Sn on Cu's site in amorphous Cu50Zr50, mean over sites by PBEsol on r²SCAN geometries (remark: not checked against measurements; a learned potential made the glass; only 1 site gave a value; sites were chosen for an easy hop of the host's atom) -> binding energy with an adjacent copper vacancy, positive when binding is favorable 0.56 eV